Calculated properties

Q: What does vdW-DF3-opt1 give for ordered P2Se0.5S0.5 (P-1, #2) (remark: doubtful: it includes the strain energy of another functional's geometry)?
A: The ΔE_mix vs. C2/m P2Se and C2/m P2S is -1.152 meV per atom.